DFT results

DD-PBE0 run on SO₂ (sulfurous anhydride) in Aea2 finished: theoretical Eg = 7.18 eV
HSE03 run on Ti5Mo4 in P-3m1, -2.4% biaxial strain in the (10-10) plane finished: theoretical Eg = 0.00 eV
HSE06+D3 run on InGa₃S₄ in R3m finished: theoretical Eg = 2.27 eV
r2SCAN run on Y₃CuSe₆ in P1̄, +3% uniaxial strain along [001], other dimensions held finished: theoretical Eg = 0.00 eV
PBEsol run on Mn2RuGa in P4/mmm, at 8 GPa finished: theoretical Eg = 0.00 eV
r2SCAN+D3(BJ)-ATM run on Zr₂TaC₂ in C2/c finished: theoretical Eg = 0.00 eV
MS1 run on YbOCl (ytterbium oxide chloride) in R3̄m, -1% uniaxial strain along [11-20] (remark: 4f levels left out) finished: theoretical Eg = 5.07 eV
B3LYP run on Al₄BP₅ in I4̄m2 finished: theoretical Eg = 2.42 eV